DFT results

## cubic ZnNiLa₂ in Fm-3m, No. 225
GGA-PBEsol results
bulk modulus: 61 GPa

## rhombohedral Pb₅SSe₃Te in R3m, No. 160
PET-OMat-S (machine-learned potential) results
bulk modulus: 43 GPa

## tetragonal Co₅Cr in P4/mmm, No. 123
MACE-MPA-0 (machine-learned potential) results
bulk modulus: 211 GPa

## orthorhombic ZnCdCa₂Se₄ in Amm2, No. 38
GGA-PBEsol results
bulk modulus: 43 GPa

## orthorhombic CuSrBaSb₂ in Cmc2₁, No. 36
GGA-PBEsol results
bulk modulus: 38 GPa

## orthorhombic IrV
PET-OMAD-S (machine-learned potential) results
bulk modulus: 280 GPa

## trigonal ZrHfSe₂Te₂ in P-3m1, No. 164
HSE06+D3(BJ) results
bulk modulus: 39 GPa

## cubic AlInZr₆ in Pm-3, No. 200
SevenNet-l3i5 (machine-learned potential) results
bulk modulus: 86 GPa

## MnAlPb in I4mm
BEEF-vdW results
remark: doubtful: it relaxed to a cell whose proportions differ from the given one's by over 8%
bulk modulus: 46 GPa

## Sc2TeSe in P-6m2
GGA-PBEsol results
bulk modulus: 79 GPa

## monoclinic Cu₂K₂SeS in C2/m, No. 12
GGA-PBEsol results
bulk modulus: 44 GPa

## orthorhombic BiYOS₂ in Ima2, No. 46
GGA-PBEsol results
bulk modulus: 78 GPa

## hexagonal Ti₃Zr₃SiAs₂ in P-62m, No. 189
SevenNet-0 (machine-learned potential) results
bulk modulus: 123 GPa

## trigonal HfZr₂Pb₃O₉ in P3m1, No. 156
GGA-PBEsol results
bulk modulus: 133 GPa

## monoclinic Al₂GaInP₂Sb₂ in Pm, No. 6
HISS+SOC results
bulk modulus: 70 GPa

## orthorhombic Ca₆Pd₂SbAu₃ in Immm, No. 71
MACE-MPA-0 (machine-learned potential) results
bulk modulus: 46 GPa